DFT results

zinc-blende ZnS by r2SCAN -> temperature of fusion (T<sub>fus</sub>) 1841 K; vs measured: ZnS (phase not stated): melting point 1850 °C (Ag-activated scintillator)
lithium fluoride (LiF) (#225), external pressure of 5 GPa by r2SCAN -> temperature of fusion (T<sub>fus</sub>) 1631 K; vs measured: LiF (cubic, Fm-3m) at ambient pressure: melting point 845 °C